Within harmonic transition-state theory on RPBE//rev-vdW-DF2, the reaction H2O* → OH* + H* on Mo(110) precovered with 2.3 (Cp) per nm² (1.75 nm² cell) (remark: any barrier to entering the layer is left out) is found to have a decadic logarithm of the reactive sticking coefficient at 300 °C in the absence of blocking by the layer of -5.3.